Computed values

Calculations on an isolated pair of neutral Mg and La atoms (lowest electronic state found) with scalar-relativistic r2SCAN yield an ε_HOMO(R = 0.25 Å) of -2.87 eV, an ε_HOMO(R = 0.3 Å) of -3.13 eV, an ε_HOMO(R = 0.35 Å) of -2.98 eV, an ε_HOMO(R = 0.4 Å) of -3.35 eV, an ε_HOMO(R = 0.45 Å) of -2.67 eV and an ε_HOMO(R = 0.5 Å) of -2.52 eV.

Calculations on a pair of neutral H and Mn atoms in vacuum (energetically lowest electronic state obtained) with scalar-relativistic r2SCAN yield an ε_HOMO(R = 0.25 Å) of -4.67 eV, an ε_HOMO(R = 0.3 Å) of -4.67 eV, an ε_HOMO(R = 0.35 Å) of -4.70 eV, an ε_HOMO(R = 0.4 Å) of -4.73 eV, an ε_HOMO(R = 0.45 Å) of -4.76 eV and an ε_HOMO(R = 0.5 Å) of -4.79 eV.

Calculations on a pair of neutral Sn and Sb atoms in vacuum (energetically lowest electronic state obtained) with scalar-relativistic r2SCAN yield an ε_HOMO(R = 0.35 Å) of -6.38 eV, an ε_HOMO(R = 0.4 Å) of -6.52 eV, an ε_HOMO(R = 0.45 Å) of -6.09 eV, an ε_HOMO(R = 0.5 Å) of -4.04 eV, an ε_HOMO(R = 0.6 Å) of -4.30 eV and an ε_HOMO(R = 0.7 Å) of -2.97 eV.

Calculations on an isolated pair of neutral V and Sb atoms (lowest electronic state found) with scalar-relativistic r2SCAN yield an ε_HOMO(R = 1.2 Å) of -4.20 eV, an ε_HOMO(R = 1.3 Å) of -3.72 eV, an ε_HOMO(R = 1.4 Å) of -3.87 eV, an ε_HOMO(R = 1.5 Å) of -4.29 eV, an ε_HOMO(R = 1.6 Å) of -4.06 eV and an ε_HOMO(R = 1.8 Å) of -4.46 eV.

With scalar-relativistic r2SCAN, we obtain for a pair of neutral Be and Nb atoms in vacuum (energetically lowest electronic state obtained) an ε_HOMO(R = 0.8 Å) of -3.69 eV, an ε_HOMO(R = 0.9 Å) of -3.76 eV, an ε_HOMO(R = 1 Å) of -3.89 eV, an ε_HOMO(R = 1.1 Å) of -4.05 eV, an ε_HOMO(R = 1.2 Å) of -4.24 eV and an ε_HOMO(R = 1.3 Å) of -4.44 eV.

With scalar-relativistic r2SCAN, we obtain for a pair of neutral F and Mg atoms in vacuum (energetically lowest electronic state obtained) an ε_HOMO(R = 0.9 Å) of -3.75 eV, an ε_HOMO(R = 1 Å) of -3.86 eV, an ε_HOMO(R = 1.1 Å) of -4.18 eV, an ε_HOMO(R = 1.2 Å) of -4.34 eV, an ε_HOMO(R = 1.3 Å) of -4.47 eV and an ε_HOMO(R = 1.4 Å) of -4.59 eV.

With scalar-relativistic r2SCAN, we obtain for a pair of neutral He and Os atoms in vacuum (energetically lowest electronic state obtained) an ε_HOMO(R = 1.4 Å) of -4.83 eV, an ε_HOMO(R = 1.5 Å) of -4.81 eV, an ε_HOMO(R = 1.6 Å) of -4.81 eV, an ε_HOMO(R = 1.8 Å) of -4.71 eV, an ε_HOMO(R = 2 Å) of -4.68 eV and an ε_HOMO(R = 2.2 Å) of -4.72 eV.

With scalar-relativistic r2SCAN, we obtain for a pair of neutral V and Cr atoms in vacuum (energetically lowest electronic state obtained) an ε_HOMO(R = 1.8 Å) of -4.25 eV.

Calculations on an isolated pair of neutral Si and K atoms (lowest electronic state found) with scalar-relativistic r2SCAN yield an ε_HOMO(R = 1 Å) of -2.61 eV, an ε_HOMO(R = 1.1 Å) of -2.68 eV, an ε_HOMO(R = 1.2 Å) of -2.78 eV, an ε_HOMO(R = 1.3 Å) of -2.87 eV, an ε_HOMO(R = 1.4 Å) of -2.93 eV and an ε_HOMO(R = 1.5 Å) of -2.95 eV.

With scalar-relativistic r2SCAN, we obtain for a pair of neutral Nb and Hf atoms in vacuum (energetically lowest electronic state obtained) an ε_HOMO(R = 0.8 Å) of -5.47 eV, an ε_HOMO(R = 0.9 Å) of -4.91 eV, an ε_HOMO(R = 1 Å) of -4.42 eV, an ε_HOMO(R = 1.1 Å) of -4.19 eV, an ε_HOMO(R = 1.2 Å) of -4.10 eV and an ε_HOMO(R = 1.3 Å) of -4.02 eV.

Calculations on a pair of neutral Ca and Sn atoms in vacuum (energetically lowest electronic state obtained) with scalar-relativistic r2SCAN yield an ε_HOMO(R = 2 Å) of -3.74 eV, an ε_HOMO(R = 2.2 Å) of -3.33 eV, an ε_HOMO(R = 2.4 Å) of -3.75 eV and an ε_HOMO(R = 2.6 Å) of -3.89 eV.

Calculations on a pair of neutral Pd and Sn atoms in vacuum (energetically lowest electronic state obtained) with scalar-relativistic r2SCAN yield an ε_HOMO(R = 0.8 Å) of -5.34 eV, an ε_HOMO(R = 0.9 Å) of -5.23 eV, an ε_HOMO(R = 1 Å) of -5.36 eV, an ε_HOMO(R = 1.1 Å) of -5.14 eV, an ε_HOMO(R = 1.2 Å) of -5.00 eV and an ε_HOMO(R = 1.3 Å) of -4.39 eV.

With scalar-relativistic r2SCAN, we obtain for a pair of neutral Tc and Te atoms in vacuum (energetically lowest electronic state obtained) an ε_HOMO(R = 0.35 Å) of -4.46 eV, an ε_HOMO(R = 0.4 Å) of -3.81 eV, an ε_HOMO(R = 0.45 Å) of -3.99 eV, an ε_HOMO(R = 0.5 Å) of -3.76 eV, an ε_HOMO(R = 0.6 Å) of -4.03 eV and an ε_HOMO(R = 0.7 Å) of -1.89 eV.

Calculations on an isolated pair of neutral He and La atoms (lowest electronic state found) with scalar-relativistic r2SCAN yield an ε_HOMO(R = 0.35 Å) of -3.22 eV, an ε_HOMO(R = 0.4 Å) of -3.15 eV, an ε_HOMO(R = 0.45 Å) of -3.04 eV, an ε_HOMO(R = 0.5 Å) of -2.30 eV, an ε_HOMO(R = 0.6 Å) of -2.90 eV and an ε_HOMO(R = 0.7 Å) of -3.04 eV.

With scalar-relativistic r2SCAN, we obtain for a pair of neutral S and Ca atoms in vacuum (energetically lowest electronic state obtained) an ε_HOMO(R = 1 Å) of -2.88 eV, an ε_HOMO(R = 1.1 Å) of -2.17 eV, an ε_HOMO(R = 1.2 Å) of -2.97 eV, an ε_HOMO(R = 1.3 Å) of -2.74 eV, an ε_HOMO(R = 1.4 Å) of -3.15 eV and an ε_HOMO(R = 1.5 Å) of -2.85 eV.

Calculations on a pair of neutral C and Si atoms in vacuum (energetically lowest electronic state obtained) with scalar-relativistic r2SCAN yield an ε_HOMO(R = 0.3 Å) of -8.94 eV, an ε_HOMO(R = 0.35 Å) of -8.27 eV, an ε_HOMO(R = 0.4 Å) of -7.67 eV, an ε_HOMO(R = 0.45 Å) of -7.24 eV, an ε_HOMO(R = 0.5 Å) of -6.98 eV and an ε_HOMO(R = 0.6 Å) of -6.82 eV.

With scalar-relativistic r2SCAN, we obtain for an isolated pair of neutral F and Xe atoms (lowest electronic state found) an ε_HOMO(R = 1.8 Å) of -5.51 eV, an ε_HOMO(R = 2 Å) of -6.69 eV and an ε_HOMO(R = 2.2 Å) of -7.72 eV.

Calculations on an isolated pair of neutral Cr and Zn atoms (lowest electronic state found) with scalar-relativistic r2SCAN yield an ε_HOMO(R = 1.2 Å) of -3.75 eV, an ε_HOMO(R = 1.3 Å) of -3.70 eV, an ε_HOMO(R = 1.4 Å) of -3.68 eV, an ε_HOMO(R = 1.5 Å) of -3.75 eV, an ε_HOMO(R = 1.6 Å) of -3.80 eV and an ε_HOMO(R = 1.8 Å) of -3.90 eV.

Calculations on an isolated pair of neutral Sc and Mo atoms (lowest electronic state found) with scalar-relativistic r2SCAN yield an ε_HOMO(R = 0.25 Å) of -5.71 eV, an ε_HOMO(R = 0.3 Å) of -5.98 eV, an ε_HOMO(R = 0.35 Å) of -5.12 eV, an ε_HOMO(R = 0.4 Å) of -4.15 eV, an ε_HOMO(R = 0.45 Å) of -5.13 eV and an ε_HOMO(R = 0.5 Å) of -4.15 eV.

With scalar-relativistic r2SCAN, we obtain for a pair of neutral Ar and Ga atoms in vacuum (energetically lowest electronic state obtained) an ε_HOMO(R = 1.8 Å) of -2.65 eV, an ε_HOMO(R = 2 Å) of -2.73 eV, an ε_HOMO(R = 2.2 Å) of -2.81 eV, an ε_HOMO(R = 2.4 Å) of -2.90 eV, an ε_HOMO(R = 2.6 Å) of -2.97 eV and an ε_HOMO(R = 2.8 Å) of -3.03 eV.

With scalar-relativistic r2SCAN, we obtain for the isolated neutral Na–Na diatomic system (energetically lowest electronic state obtained) an ε_HOMO(R = 1.4 Å) of -3.72 eV, an ε_HOMO(R = 1.5 Å) of -3.68 eV, an ε_HOMO(R = 1.6 Å) of -3.64 eV, an ε_HOMO(R = 1.8 Å) of -3.57 eV, an ε_HOMO(R = 2 Å) of -3.49 eV and an ε_HOMO(R = 2.2 Å) of -3.42 eV.

With scalar-relativistic r2SCAN, we obtain for an isolated pair of neutral Ge and Rh atoms (lowest electronic state found) an ε_HOMO(R = 0.7 Å) of -3.65 eV, an ε_HOMO(R = 0.8 Å) of -4.13 eV, an ε_HOMO(R = 0.9 Å) of -4.75 eV, an ε_HOMO(R = 1 Å) of -4.64 eV, an ε_HOMO(R = 1.1 Å) of -3.59 eV and an ε_HOMO(R = 1.2 Å) of -3.72 eV.

With scalar-relativistic r2SCAN, we obtain for a pair of neutral H and Cu atoms in vacuum (energetically lowest electronic state obtained) an ε_HOMO(R = 0.05 Å) of -6.03 eV, an ε_HOMO(R = 0.07 Å) of -6.00 eV, an ε_HOMO(R = 0.1 Å) of -5.96 eV, an ε_HOMO(R = 0.125 Å) of -5.94 eV, an ε_HOMO(R = 0.15 Å) of -5.93 eV and an ε_HOMO(R = 0.2 Å) of -5.95 eV.

With scalar-relativistic r2SCAN, we obtain for a pair of neutral Ge and Cs atoms in vacuum (energetically lowest electronic state obtained) an ε_HOMO(R = 0.3 Å) of -2.77 eV, an ε_HOMO(R = 0.35 Å) of -2.21 eV, an ε_HOMO(R = 0.4 Å) of -2.56 eV, an ε_HOMO(R = 0.45 Å) of -4.08 eV, an ε_HOMO(R = 0.5 Å) of -3.12 eV and an ε_HOMO(R = 0.6 Å) of -3.64 eV.